crystal & symmetry & method & remark & result & measured \\
\hline
NdTa₂O₆F & #74 & HSE06 hybrid DFT & 4f levels left out & theoretical E_g^dir 4.96 eV; theoretical band gap in the presence of spin-orbit coupling 4.64 eV & - \\
MgGa₂GeN₄ & #121 & HSE06 hybrid DFT & - & theoretical E_g^dir 3.40 eV; theoretical band gap in the presence of spin-orbit coupling 3.40 eV & - \\
Zn₂SnS₄ & #121 & HSE06 hybrid DFT & - & theoretical E_g^dir 2.82 eV & - \\
LiAlTiO4 & Imma & HSE06 hybrid DFT & - & theoretical E_g^dir 4.34 eV & - \\
Ba₂SrY₂Cu₂PtO₁₀ & #12 & r²SCAN+U+rVV10 & - & theoretical E_g^dir 2.00 eV & - \\
TlAg₂GaSe₄ & #82 & HSE06+D3 & - & theoretical E_g^dir 0.75 eV; theoretical band gap in the presence of spin-orbit coupling 0.68 eV; density 6.46 g/cm³; energy relative to the most stable decomposition products 20 meV/atom & - \\
Ga₂O₃ (gallium(III) oxide) & #9 & HSE06 hybrid DFT & - & theoretical E_g^dir 3.97 eV; density 4.41 g/cm³; energy relative to the most stable decomposition products 95 meV/atom & Ga2O3 (α, R-3c): density 6.4 g/cm³; Ga2O3 (β, C2/m): smallest direct gap 4.9 eV (ARPES) \\
MgAl₂O₄ (magnesium aluminum oxide) & #63 & HSE06 hybrid DFT & - & theoretical E_g^dir 7.13 eV & - \\
RuIn3 & P42/mnm & HSE06 hybrid DFT & - & theoretical E_g^dir 1.08 eV; theoretical band gap in the presence of spin-orbit coupling 0.56 eV & - \\
Na3BO3 & P21/c & HSE06 hybrid DFT & - & theoretical E_g^dir 4.92 eV & - \\
Sr3AlAs3 & Cmce & HSE06 hybrid DFT & - & theoretical E_g^dir 1.60 eV; density 4.24 g/cm³; energy relative to the most stable decomposition products -41 meV/atom & Sr3AlAs3 (orthorhombic): density 4.29 g/cm³ (200 K, from X-ray cell) \\
RbHTeO₃ & #2 & HSE06 hybrid DFT & - & theoretical E_g^dir 4.72 eV & - \\
CaIn₂F₄ & #139 & HSE06 hybrid DFT & - & theoretical E_g^dir 2.80 eV & - \\
Nd2Zr3O8Cl2 & Pbcn & HSE06 hybrid DFT & 4f levels left out & theoretical E_g^dir 5.83 eV & - \\
PbTiO₄ & #109 & r²SCANh & - & theoretical E_g^dir 2.45 eV; density 7.37 g/cm³; energy relative to the most stable decomposition products 75 meV/atom & - \\
Mg₅SeS₄ & #166 & HSE06 hybrid DFT & - & theoretical E_g^dir 3.89 eV & - \\